Simulation summary

We ran PBEsol on intermetallic Pt2CuAl4 in C2/m and found that its formation energy from the elements is -0.6 eV atom⁻¹.
We ran BEEF-vdW on RhCo3Ag2 in Amm2 (remark: doubtful: it includes the strain energy of another functional's geometry) and found that its formation energy from the elements is 0.4 eV atom⁻¹.
We ran SCAN on intermetallic NiPt2 in Cmmm (remark: doubtful: it includes the strain energy of another functional's geometry) and found that its formation energy from the elements is -0.1 eV atom⁻¹.
We ran PBEsol on Ag2CuAlSe4 (silver copper aluminum selenide) in I-4 and found that its formation energy from the elements is -0.3 eV atom⁻¹.
We ran r2SCAN on CoRuZrSi2 in F222 and found that its formation energy from the elements is -0.8 eV atom⁻¹.
When OsInO4 (osmium indium oxide) in P2_1/c is calculated with vdW-DF-cx (remark: doubtful: it includes the strain energy of another functional's geometry), the formation energy from the elements is -1.4 eV atom⁻¹.
When ordered Mg0.5Hg0.5Te in Aem2 is calculated with r2SCAN, the formation energy from the elements is -0.6 eV atom⁻¹.
We ran HSE06+D3(BJ) on C6H6S6 in P2_1/c (remark: doubtful: it includes the strain energy of another functional's geometry) and found that its formation energy from the elements is 0.0 eV atom⁻¹.
When intermetallic Ru4PtNi in Cm (Cm order with 50% unlike pairs) is calculated with HSE06 (remark: doubtful: it includes the strain energy of another functional's geometry), the formation energy from the elements is 0.2 eV atom⁻¹.
When HfMnAg in I4mm is calculated with MS-PBEl, the formation energy from the elements is 0.0 eV atom⁻¹.
We ran OFR2 on A15 V3Pd in Pm-3n and found that its formation energy from the elements is -0.1 eV atom⁻¹.
When Ga3PBi2 in P4/mmm is calculated with PBEsol, the formation energy from the elements is 0.1 eV atom⁻¹.
When CrV3P4 (chromium vanadium phosphide) in Pm is calculated with HSE06 (remark: doubtful: it includes the strain energy of another functional's geometry), the formation energy from the elements is -0.7 eV atom⁻¹.
When In7N2P5 in I-4m2 is calculated with AM05 (remark: doubtful: it includes the strain energy of another functional's geometry), the formation energy from the elements is 0.0 eV atom⁻¹.
When UFe6Ge6 (uranium iron germanide) in P6/mmm is calculated with SevenNet-l3i5 (machine-learned potential), the formation energy from the elements is -0.3 eV atom⁻¹.
When In3S4 (indium sulfide) in R-3m is calculated with SCAN+rVV10, the formation energy from the elements is -0.7 eV atom⁻¹.
When ordered ScSi1.25Ge0.75 in Cm is calculated with rMS-RPBEl (remark: doubtful: it includes the strain energy of another functional's geometry), the formation energy from the elements is -0.5 eV atom⁻¹.
When Hg3Zn5S7Se in P3m1 is calculated with BEEF-vdW (remark: doubtful: it includes the strain energy of another functional's geometry), the formation energy from the elements is -0.5 eV atom⁻¹.
When ZrPd8 in I4/mmm is calculated with PBEsol, the formation energy from the elements is -0.4 eV atom⁻¹.
When intermetallic MnFeAl in I4mm is calculated with r²SCAN-L (remark: doubtful: it includes the strain energy of another functional's geometry), the formation energy from the elements is -0.1 eV atom⁻¹.
We ran PBEsol on Cd3Hg2Se4Te in Imm2 (remark: doubtful: it includes the strain energy of another functional's geometry) and found that its formation energy from the elements is -0.4 eV atom⁻¹.
When K2Ag2TiS4 (potassium silver titanium sulfide) in C2 is calculated with MACE-MPA-0 (machine-learned potential), the formation energy from the elements is -0.9 eV atom⁻¹.
When BaCaCu2As2 (barium calcium copper arsenide) in P-3m1 is calculated with HSE06 (remark: doubtful: it includes the strain energy of another functional's geometry), the formation energy from the elements is -0.9 eV atom⁻¹.
We ran r2SCAN on Mg5MnS6 in C2/m and found that its formation energy from the elements is -1.6 eV atom⁻¹.